Simulation summary

Within WC, simple cubic Bi [Pm-3m] (remark: doubtful: it includes the strain energy of another functional's geometry) is found to have a relative energy E_rel (reference: R-3m structure) of 36.38 meV per atom.